Simulation summary

Within r²SCANh, YAcN₂ [#33] is found to have a magnetization M of 0.00 μB/atom. Within DFT (r2SCAN), LaAl₂Ge₂ [#164] is found to have a magnetization M of 0.00 μB/atom. Within DFT (r2SCAN), Fe₁₀GaB₃ [#225] is found to have a magnetization M of 1.68 μB/atom. Na₂S [#62] was studied in DFT (r2SCAN), where its magnetization M equals 0.00 μB/atom.